## Cu-precovered (21.9 nm⁻²), Al-terminated θ-CuAl2(001) with adsorbed Al(C2H5)3, in-plane cell area 1.46 nm²
RPBE//rev-vdW-DF2 results
remark: the same calculation in rev-vdW-DF2 missed its lab check on clean surfaces; the surface itself rearranges; the layer rearranges into a lower form than its reference; an adsorbed state may be short-lived; the layer has a lower arrangement that the search missed; the layer is metastable
adsorption energy, with more negative values meaning stronger binding: -0.23 eV
adsorption energy difference from the bare surface (positive if weaker): -0.22 eV

## hexafluoroacetylacetone (enol) adsorbed on fluorinated β-Ga2O3(010), with 2.9 terminal F and 8.7 bridging F per nm², molecular adsorbate, areal density 0.73 nm⁻²
RPBE-D3//r2SCAN+rVV10 results
remark: not checked against measurements; the surface is metastable, as it has a lower form
Ead (negative values indicate attraction to the surface): -0.83 eV

## HF on unpassivated NiO(100), molecular adsorbate, areal density 0.73 nm⁻²
RPBE-D3//r2SCAN+rVV10 results
remark: not checked against measurements; no Hubbard U; at best metastable, as a reacted form is lower in r2SCAN+rVV10
Ead (negative values indicate attraction to the surface): -0.45 eV

## AlMe2Cl on the (0001) face of bare Ti, molecular adsorbate, areal density 0.84 nm⁻²
vdW-DF2 results
remark: the same calculation in r2SCAN+rVV10 missed its lab check; counts from the monomer, though the vapour can be largely dimers; at best metastable, as a reacted form is lower in r2SCAN+rVV10
Ead (negative values indicate attraction to the surface): -0.91 eV